Computed values

harmonic transition-state theory on r2SCAN+rVV10//rev-vdW-DF2 gives breakdown of SiH3SiH2 already adsorbed on Co/Si-terminated CoSi2(110) into SiH3* and SiH2* (remark: the same calculation in rev-vdW-DF2 missed its lab check on barriers; the barrier may be far too high, as the path may not begin at the reactant's lowest pose; an earlier saddle may be higher) a log10 of the site-normalized backward rate constant in s⁻¹ at unit coverages, 300 °C of 6.7.
LAK on r2SCAN geometries gives an In atom (bonded to 6 O at 2.06 to 2.31 Å) in amorphous In-Ga-Zn oxide (In:Ga:Zn = 3:1:2) (defect-free, quenched sample 6) (remark: such values missed their lab check, which had only other elements; a learned potential made the glass) a ¹¹⁵In quadrupolar coupling constant C_Q of -190 MHz.
r2SCAN + defect scattering theory gives a ruthenium dopant on an aluminum site in Al3Zr (zirconium trialuminide) in I4/mmm (4d Wyckoff site of Al, ZrAl3 structure type, Pearson symbol tI16) (remark: not checked against measurements) an average residual resistivity per at.% over crystal directions, dilute limit of 63.6 μΩ cm per at.%, an a-axis residual resistivity per atomic percent in the dilute limit of 43.4 μΩ cm per at.% and a residual resistivity increase per at.% of defects along [001], dilute limit of 104 μΩ cm per at.%.
LAK gives Sn4Rh6B in P63/mmc (DFT-r2SCAN optimised crystal structure) an average carrier speed at the Fermi level of 4.74 ×10⁵ m/s.
LDA gives the 8-formula-unit SrTiO3 perovskite supercell with 1 Ga substituted for Ti and 1 F for O (lowest-energy ordering sampled, stress-free Pm structure, pseudocubic axes labeled so that a ≤ b ≤ c) (remark: not checked against measurements) a cell parameter a of 3.833 Å, a b of 3.865 Å, a c lattice parameter of 3.867 Å, a volume per f.u. of 57.29 Å3 and an average cation–anion–cation bond angle between linked octahedra of 170.1 °.
LC-ωPBE-D3(BJ)/SMD//B3LYP-D4 predicts that HF2⁻-induced Ge–Ge cleavage of GeH(GeH3)F-GeH3 in water (cluster model for Ge) (3 additional explicit H₂O, etchant at 1 mol L⁻¹, associative reaction path) (remark: this method missed its lab check; no saddle was found, so a constrained structure stands in for it) has a ΔG‡(TS1) vs. separated reactants (Ge–F formation, 25 °C) of 43.1 kJ mol⁻¹ and a Gibbs free energy of TS2 (Ge–Ge bond cleavage) relative to the separated reactants at 25 °C of 155.0 kJ mol⁻¹.
CCSD(T)//PBE0-D3(BJ) gives the gas-phase reaction Te(NMe2)2 + H2O → Te(NMe2)(OH) + HNMe2 (remark: not checked against measurements) a heat of reaction at 298 K (ΔH, negative if exothermic) of 13.6 kJ mol⁻¹.
PBEsol (partly with r2SCAN force constants) + T-matrix and Boltzmann transport gives a carbon dopant on a hafnium site in m-hafnium oxide (neutral, off-site C, vacancy–interstitial-like, defect concentration 1×10²⁰ cm⁻³, directionally averaged) (remark: the same calculation in r2SCAN missed its lab check; the host's anharmonic force constants fit less well than usual) a phonon thermal conductivity at 300 K with mean free paths limited to 20 nm by boundary scattering of 4.24 W/(m K), a phonon thermal conductivity at 300 K with mean free paths limited to 100 nm by boundary scattering of 6.10 W/(m K) and a phonon thermal conductivity at 300 K with mean free paths limited to 1000 nm by boundary scattering of 8.30 W/(m K).
HSE06 gives Sn on Ga's site with added H near the interface of amorphous SiO2 on amorphous InGaZnO4 (6.3 Å into the amorphous InGaZnO4 from interface 1) (remark: one site in one model; an unsure charge correction; not checked against measurements) a binding energy (positive if bound) relative to interstitial H 6.0 Å into the amorphous InGaZnO4, Fermi level at the VBM of amorphous InGaZnO4 of -0.12 eV, a binding energy relative to interstitial H 6.0 Å into amorphous InGaZnO4, bound positive, midgap Fermi level of amorphous InGaZnO4 of -0.12 eV and a binding energy relative to interstitial H 6.0 Å into amorphous InGaZnO4, bound positive, Fermi level at the amorphous InGaZnO4 conduction band edge of -0.12 eV.
r2SCAN+rVV10 predicts that a gain peak (mostly the O-H stretch of hydrogen-bonded OH bonded to Si) in the infrared difference spectrum (after less before, reacting groups only, field normal to the surface, 20 cm-1 line width) of the step O-H* + SiMe2(NMe2)2 → O-SiMe2(NMe2)* + HNMe2 on SiO2(101) (α-cristobalite, 4.9 single silanols/nm²) (1.6 nm² surface cell) (remark: such values missed their lab check in r2SCAN+rVV10; the product may have lower forms) has a harmonic wavenumber of 2454 cm^-1.
RPBE gives the bcc Mo(110) / P-3m1 Pt2Al3(11-20) junction (lower crystal first, 11:2 ratio of surface cells, max. strain 0.6%, 9° between close-packed directions of adjacent crystals) (remark: the same calculation in r2SCAN missed its lab check; an idealized interface) a W_adh, Pt2Al3 on Mo of 2.67 J m⁻².
RPBE gives the Σ5 (310)[001] symmetric tilt grain boundary in L12 Al3Sc (remark: not checked against measurements) a separation energy of 1.97 J m⁻².
LAK on r2SCAN geometries gives an H atom (neighbours In at 1.85 Å (which has 4 O), In at 1.90 Å (4 O); nearest O at 2.59 and 2.60 Å) at interstitial H (charge -1; as H on metal; nearest metals In at 1.8 Å, In at 1.9 Å, Ga at 3.1 Å, Ga at 3.2 Å and Zn at 3.4 Å) in amorphous InGaZnO4 (remark: such values missed their lab check, which had only other elements; a learned potential made the glass; usually not the lowest form at this charge; includes a lasting rearrangement of the glass) a C_Q (e²qQ/h) of ²H of 0.064 MHz and an EFG tensor asymmetry of 0.32.
rev-vdW-DF2 gives an adatom of O on free-standing monolayer MoS2 (2H) under 2% biaxial compression (remark: not checked against measurements) an E_f(q = 0), O2 gas reference of -0.54 eV.
HSE06+D3(BJ)//r2SCAN+rVV10 gives a 2-atom Cu cluster on Si(100)-(2×1):F with one F on each dimer atom (most stable structure found, including reactions with the surface) (remark: the same calculation in r2SCAN+rVV10 missed its lab check; an atom lies within the surface; includes the cost of raising sunken adatoms to the surface; it reacts with the surface, and a lower structure may well be missing) a −E_form per atom of the adsorbed cluster, relative to isolated adatoms (positive = stable) of 0.32 eV.
PBE0-D3(BJ)//ωB97X-D3(BJ) predicts that the gas-phase dissociative electron attachment e⁻ + FeCp(CO)2 → Fe(CO)2 + Cp⁻ (remark: not checked against measurements) has a thermochemical threshold at 0 K of 2.10 eV.
optB88-vdW//rev-vdW-DF2 predicts that CHCHCHCHCHC dissociation into CHCHCHC and C2H2 on the Al-terminated (110) surface of γ-TiAl (remark: the same calculation in rev-vdW-DF2 missed its lab check) has an activation energy (Ea) relative to the adsorbed reactant state of 0.89 eV.
LDA + Landauer transport predicts that Co at the Σ5 (210)[001] symmetric tilt grain boundary in fcc Cu (substituting for Cu, 3.5 solute atoms per nm²) (remark: the same calculation in r2SCAN missed its lab check on pure metals' clean boundaries; the solute hardly binds there; the solute's site lies off the boundary plane; the functionals differ widely on the added resistance; what a magnetic solute adds depends strongly on the functional) has an AR_↑ of 0.355 fΩ m² and a specific resistance for spin-down electrons of 1.38 fΩ m².
harmonic transition-state theory on optB88-vdW//rev-vdW-DF2 predicts that the H-transfer step from adsorbed CH3NCH2 to the Mo(110) surface, CH3NCH2* → CH3NCH* + H* (remark: the same calculation in rev-vdW-DF2 missed its lab check on barriers) has a log10 k_fwd (s⁻¹) at 200 °C of 10.4, a log10 k_fwd (s⁻¹) at 300 °C of 10.9, a log10 k_fwd (s⁻¹) at 400 °C of 11.3, a log10 of the site-normalized backward rate constant in s⁻¹ at unit coverages, 300 °C of 4.5 and a log10 of the reaction probability per incident gas molecule at 300 °C of 0.0.
r2SCAN-D4//ωB97X-D3(BJ) predicts that gaseous IrCp(PMe3) (name: (cyclopentadienyl)(trimethylphosphine)iridium) (remark: not checked against measurements) has a vertical ionisation energy (VIE) of 6.05 eV, an adiabatic ionization energy (AIE) of 5.84 eV, a vertical first electron affinity of 0.36 eV, an adiabatic electron affinity of 0.72 eV and a negative-ion vertical detachment energy of 0.90 eV.
r2SCAN+rVV10//PBE0-D3(BJ) gives the gas-phase reaction Al(N(CH3)2)2(Me-amd) → Al(CH3NC(CH2)NCH3)(N(CH3)2) + HN(CH3)2 (Me-amd: N,N'-dimethylacetamidinate) (remark: the same calculation in ωB97M-V missed its lab check on main-group barriers; the saddle lies below the separated products) a ΔH‡(298 K), single step of 155.7 kJ mol⁻¹.
RPBE on rescaled rev-vdW-DF2 geometries gives substitutional Ti at the Ir site 0.6 Å below the Si-terminated IrSi(011) surface (cell edges b₀ < a₀ < c₀) (remark: the same calculation in rev-vdW-DF2 missed its lab check on pure metals) an energy to replace one iridium atom with titanium using the elemental solids as reservoirs of 0.35 eV and an energy of segregation from the corresponding site 3.5 Å deep to this site (negative if favorable) of 0.38 eV.
optB88-vdW//r2SCAN+rVV10 predicts that the reaction [CH3S]* + Ru(tmm)(CO)3 → [CH3S]Ru(tmm)(CO)2* + CO (Ru(tmm)(CO)3 = tricarbonyl(trimethylenemethane)ruthenium) at a full inhibitor layer of methanethiol (bound by MeSH → CH3S* + ½ H2; 6.2 per nm²) on clean TiN(100) (surface cell area 1.78 nm²) (remark: not checked against measurements; an unconfirmed saddle) has a TS energy relative to separated reactants of 1.27 eV and a ΔE‡ (from the adsorbed state) of 1.84 eV.
ωB97M-V/SMD//B3LYP-D4 gives the first intermediate in the aqueous cleavage of the Y-O bond of Y(OH)2(H2O)-OSi(OH)3 (a cluster model of a silicate of Y) by HF2⁻ (3 further explicit waters, etchant at 1 mol/L, a path on which the metal first binds the new group; at this point: with the bond whole and a new group other than water on the metal) a WBI of the Y–O bond to the leaving group of 0.47, an IAO charge on the central Y atom of 1.46 e, an IAO-derived partial atomic charge on the O being displaced of -1.02 e and a WBI(Y–F, new bond) of 0.58.